Computed values

Calculations on TiPtAu in P4/nmm with SG4 yield a density of states within about 0.2 eV of the Fermi level of 0.420 states/eV per atom.
With r2SCAN+SOC, we obtain for HfSnSi₂CGe₃ in Cm a density of states within about 0.2 eV of the Fermi level of 0.093 states/eV per atom.